CoMnO4 [C2/m, No. 12], two-dimensional (2D) nanosheet, number of layers: 1 | rVV10 | vacuum work function: 7.94 eV
Al2NP(1 1 0) surface [Pmc21, No. 26], film thickness 12.0 Å | r2SCAN+D3(BJ)-ATM | surface energy γ: 1.09 J m⁻²
Lu4S5O3 [Cm, No. 8] | r2SCAN meta-GGA | average volume per atom: 18.8 A^3/atom
KTe3O6F [R-3, No. 148], neutral K-site vacancy (V_K), vs. pure elements, 44 atoms/cell | r2SCAN meta-GGA | defect formation energy: 5.30 eV
Al2Ni4TiSc [P4/mmm, No. 123], W-on-Ti substitution (W_Ti), 1 out of 4 | HSE06 hybrid DFT | DOS near EF (about ±0.4 eV): 0.436 states/eV per atom
WMoRu6 [P-3m1], neutral Mo-on-W antisite, 48-atom cell | r2SCAN+SOC | DOS near EF (about ±0.4 eV): 0.970 states/eV per atom
Ga2CuPSe2 [I-4m2, No. 119] | PET-OMAD-S (machine-learned potential) | average volume per atom: 21.0 A^3/atom
SrCaAuAl [Amm2], (110) surface, 9.4 Å film | r2SCAN meta-GGA | theoretical bandgap: 0.00 eV